DFT results

Crystal  System  Functional  Remark  Area-normalised count of contacts from film oxygen to electrode iridium [per nm²]  Minimum distance between O in the film and Ir in the electrode [Å]  Average O(film)–Ir(electrode) bond length [Å]  Area-normalised count of contacts from film zirconium to electrode iridium [per nm²]  Minimum distance between Zr in the film and Ir in the electrode [Å]  Average Zr(film)–Ir(electrode) bond length [Å]
(001)-oriented polar orthorhombic Hf₀.₅Zr₀.₅O₂ (space group Pca2_1) between short-circuited (110)-oriented iridium electrodes  8 cation planes thick, ordered alloy, fcc Ir strained to fit the film, abrupt single-domain model, polarization counted from cubic fluorite, at the interface that the polarization points away from  r2SCAN+rVV10  not checked against measurements  10.1  1.96  2.06  10.1  2.97  3.45